crystal, symmetry, system, theory, tensile surface stress averaged over directions [N/m]
BiSrSe2F, P4/nmm, "(112) surface, Se (out of SrSe) termination above Bi, half a layer of F, Se, Sr (out of SrSe) and SrSe", r2SCAN+rVV10, 0.0